Computed values

crystal; case; functional; remark; segregation energy from its most stable site in bulk Ir (negative if bound) (most stable site) [eV]
silver impurity at the Σ5 (310)[001] symmetric tilt boundary in fcc iridium; segregant areal density 1.07 nm^-2; RPBE; the same calculation in r2SCAN missed its lab check; -1.01